Calculated properties

aqueous cleavage of the B-N bond of B(OH)2-NHBH2 (a cluster model of boron nitride) by F⁻, extra explicit waters: 3, etchant: 1 M, mechanism: associative
functional: LC-ωPBE-D3(BJ)/SMD//B3LYP-D4
remark: this method missed its lab check; the change with temperature is unreliable
log10 of the Eyring rate per bond in s⁻¹ (80 °C, 1 mol/L of etchant): -6.5

Ge–O bond cleavage by aqueous F⁻ in Ge(OH)2F-OSiH3 (a cluster model of SiGe oxide), extra explicit waters: 3, etchant: 1 M, mechanism: associative
functional: r²SCAN-D4/SMD//B3LYP-D4
remark: this method missed its lab check; the change with temperature is unreliable
log10 of the Eyring rate per bond in s⁻¹ (80 °C, 1 mol/L of etchant): 6.4

Ge–Si bond cleavage in GeH2(SiH3)-SiH3 (a cluster model of SiGe) by HF in aqueous solution, reactants plus 3 explicit H2O, etchant conc. 1 M, direct non-adduct route
functional: DLPNO-CCSD(T)/CBS//B3LYP-D4 plus ωB97M-V/SMD solvation
remark: this method missed its lab check; the change with temperature is unreliable; ωB97M-V's barriers for Ge and SiGe are far above those from measured etch rates
log10 of the Eyring rate per bond in s⁻¹ (80 °C, 1 mol/L of etchant): -16.8

aqueous cleavage of the Si-N bond of Si(SiH3)(NH2)2-NHSiH3 (a cluster model of silicon-rich nitride) by water, 3 additional explicit water molecules, pure water, associative mechanism
functional: LC-ωPBE-D3(BJ)/SMD//B3LYP-D4
remark: this method missed its lab check; the change with temperature is unreliable; ωB97M-V's Si-N barriers are far below those from measured etch rates
log10 of the Eyring rate per bond in s⁻¹ (80 °C, in pure water): 1.2
log10 of the Eyring rate per bond in s⁻¹ (160 °C, in pure water): 1.7

aqueous Si(OH)2F-OSiH3 + F⁻ reaction (Si–O cleavage, SiO2 cluster model), extra explicit waters: 3, etchant: 1 M, mechanism: associative
functional: PBE0-D3(BJ)/SMD//B3LYP-D4
remark: this method missed its lab check; the change with temperature is unreliable
log10 of the Eyring rate per bond in s⁻¹ (80 °C, 1 mol/L of etchant): 2.4

the aqueous cleavage of the Si-O bond of Si(OSiH3)2(CH3)-OSiH3 (a cluster model of a low-k organosilicate) by water (helped by H2SO4), 3 further explicit waters, etchant at 1 mol/L, its parts already together, associative path
functional: r²SCAN-D4/SMD//B3LYP-D4
remark: this method missed its lab check; the change with temperature is unreliable
log10 of the Eyring rate per bond in s⁻¹ (80 °C, 1 mol/L of preassociated etchant): -1.8
log10 of the Eyring rate per bond in s⁻¹ (160 °C, 1 mol/L of preassociated etchant): -0.9

Al silicate Al-O scission by HF2⁻ (Al(OH)2(H2O)-OSi(OH)3 cluster, aqueous phase), 1 M etchant, 3 more waters treated explicitly, bond from the metal to the incoming group forms first
functional: ωB97M-V/C-PCM//B3LYP-D4
remark: this method missed its lab check; the change with temperature is unreliable; the metal has fewer neighbors than in many solids, so may react far more easily than its film; the metal may hold too few waters; ωB97M-V's barriers on metals are below measured ones; forms with a further bridge, which can be much lower, were left out
log10 of the Eyring rate per bond in s⁻¹ (80 °C, 1 mol/L of etchant): 2.8

B-O bond-breaking reaction in wet etching of borosilicate glass (modeled as a B(OH)F-OSi(OH)3 cluster) by aqueous HF2⁻, extra explicit waters: 3, etchant: 1 M, mechanism: associative
functional: ωB97M-V/C-PCM//B3LYP-D4
remark: this method missed its lab check; the change with temperature is unreliable
log10 of the Eyring rate per bond in s⁻¹ (80 °C, 1 mol/L of etchant): 4.9

the aqueous cleavage of the Si-N bond of Si(NH2)3-NH2 (a cluster model of silicon nitride) by H3PO4, 3 further explicit waters, etchant at 1 mol/L, associative path
functional: r²SCAN-D4/SMD//B3LYP-D4
remark: this method missed its lab check; the change with temperature is unreliable; ωB97M-V's Si-N barriers are far below those from measured etch rates
log10 of the Eyring rate per bond in s⁻¹ (80 °C, 1 mol/L of etchant): 6.6
log10 of the Eyring rate per bond in s⁻¹ (160 °C, 1 mol/L of etchant): 7.7

hydrolytic cleavage of the Si–H bond in Si(SiH3)2F-H (a cluster representing silicon) in liquid water, 3 additional explicit water molecules, pure water, associative mechanism
functional: LC-ωPBE-D3(BJ)/SMD//B3LYP-D4
remark: this method missed its lab check; the change with temperature is unreliable
log10 of the Eyring rate per bond in s⁻¹ (80 °C, in pure water): 0.7
log10 of the Eyring rate per bond in s⁻¹ (160 °C, in pure water): 1.5

the aqueous oxidation of the Ge-Ge bond of GeH2(GeH3)-GeH3 (a cluster model of germanium) by H2O2 with H3O⁺, 3 further explicit waters, etchant at 1 mol/L, its parts already together, one-step oxidation
functional: LC-ωPBE-D3(BJ)/SMD//B3LYP-D4
remark: this method missed its lab check; the change with temperature is unreliable; ωB97M-V's barriers for Ge and SiGe are far above those from measured etch rates
log10 of the Eyring rate per bond in s⁻¹ (80 °C, 1 mol/L of preassociated etchant): -14.2

the aqueous cleavage of the Si-H bond of Si(NH2)3-H (a cluster model of hydrogen-rich nitride or polysilazane) by water, 3 further explicit waters, in pure water, associative path
functional: DLPNO-CCSD(T)/CBS//B3LYP-D4 plus ωB97M-V/SMD solvation
remark: this method missed its lab check; the change with temperature is unreliable; probably overstates the barrier, as another protonated group would leave first
log10 of the Eyring rate per bond in s⁻¹ (80 °C, in pure water): -1.8
log10 of the Eyring rate per bond in s⁻¹ (160 °C, in pure water): 0.5